Simulation summary

HSE06 hybrid DFT gives hexagonal Pt2 Si1 Sr1 (P6₂22, No. 180) a calculated band gap of 0.00 eV. HSE06 hybrid DFT gives the (110) tetragonal C2 Hf3 N3 Zr2 surface (I4mm, No. 107) (6.8 Å thick layer) a calculated band gap of 0.00 eV. HSEsol gives tetragonal C1 Ga1 Sc2 Y1 (P4/mmm, No. 123) a calculated band gap of 0.00 eV. HSE06 hybrid DFT gives the (101) surface of Ta4PtNi (P4/mcc) (3.9 Å film) a calculated band gap of 0.00 eV. mBJ predicts that Mg2AlGa3S4Se4 (P1) has a calculated band gap of 3.45 eV. HISS gives the (112̄0) rhombohedral Hg3 Mg1 Se1 Te3 surface (R3m, No. 160) (9.1 Å thick layer) a calculated band gap of 1.89 eV. r2SCAN+D3(BJ) predicts that monoclinic I6 Se2 Sr6 Te1 (C2/m, No. 12) has a calculated band gap of 3.23 eV. r2SCAN meta-GGA gives the (112̄0) hexagonal Ni1 Rh3 Ru4 surface (P6̄m2, No. 187) (5.4 Å thick layer) a calculated band gap of 0.00 eV. HSE12s predicts that the (010) orthorhombic Mg1 Ni1 Si1 surface (Pnma, No. 62) (5.9 Å thick layer) has a calculated band gap of 0.00 eV. HSE12s gives the (112̄0) rhombohedral In4 P4 S1 Zn1 surface (R3m, No. 160) (8.2 Å thick layer) a calculated band gap of 1.99 eV. r2SCAN meta-GGA gives the (112̄0) hexagonal In2 Ir1 Zn1 surface (P6₃/mmc, No. 194) (11.1 Å thick layer) a calculated band gap of 0.00 eV. HSE06 hybrid DFT predicts that the (100) tetragonal Al4 Co2 Cu1 Ru1 surface (I4/mmm, No. 139) (5.9 Å thick layer) has a calculated band gap of 0.00 eV. HSE06 hybrid DFT gives rhombohedral Mg1 O6 Ti3 (R3̄, No. 148) a calculated band gap of 1.04 eV. r2SCAN meta-GGA gives the (110) monoclinic Br2 Cs2 I4 Ta1 surface (C2/m, No. 12) (6.4 Å thick layer) a calculated band gap of 0.00 eV. DFT (PBEsol) predicts that the (101̄0) hexagonal La1 Mg1 Ru1 surface (P6̄2m, No. 189) (12.5 Å thick layer) has a calculated band gap of 0.00 eV. HSE06 hybrid DFT gives the (001) surface of Sr2Pb (Pnma) (10.1 Å film) a calculated band gap of 0.24 eV.